DFT results

We ran PBEsol on Ta<sub>4</sub>CN<sub>3</sub> (space group Pmm2, No. 25) (remark: without LO-TO splitting) and found that its highest Γ-point phonon frequency is 675 cm⁻¹. We ran PBEsol on Sr<sub>2</sub>CdO<sub>3</sub> (space group P-3m1, No. 164) and found that its C<sub>33</sub> is 167.3 GPa, its C<sub>44</sub> is 47.88 GPa, its Poisson's ratio (Voigt–Reuss–Hill average) is 0.314, its longitudinal wave velocity of the polycrystalline aggregate is 5.267 km/s, its polycrystalline shear wave velocity is 2.743 km/s and its Debye temperature from elastic constants is 367.2 K. We ran r2SCAN on NaSiH (space group P21/m) and found that its calculated density is 1.715 g cm⁻³, its average nearest-neighbor distance is 1.815 Å, its unit-cell edge length a is 4.686 Å, its lattice constant b is 3.856 Å, its c is 6.038 Å and its conventional unit cell angle β is 112.4 degrees. We ran PBEsol on HfNiP (space group P6<sub>3</sub>/mmc, No. 194) and found that its 300 K lattice-scattering resistivity in the basal plane is 38.34 μΩ cm, its phonon-limited electrical resistivity ρ<sub>c</sub> at 300 K is 31.82 μΩ cm, its electron-phonon coupling strength λ is 0.582 and its mean free path of electrons at 300 K is 3.663 nm.